Computed values

Compound, System, Method, Remark, "Zn 1s binding energy shift in the initial-state approximation, relative to the Zn mean in the pristine film [eV]", Initial-state Zn 1s core-level binding energy shift relative to the same atom in the defect-free structure [eV]
amorphous indium-zinc oxide (1:5 In:Zn), "Zn atom (with a share of the trapped electrons; neighbours O at 1.98, 2.00 and 2.18 Å; nearest metal Zn at 2.46 Å; 1.67 Å from the defect) at an O vacancy (charge 0; the missing O was bonded to 4 Zn; nearest metals Zn at 1.7 Å, Zn at 1.7 Å, Zn at 1.8 Å, Zn at 2.4 Å and Zn at 3.2 Å)", r2SCAN, not checked against measurements; a learned potential made the glass; with the core hole its sign may differ, 0.91, 0.95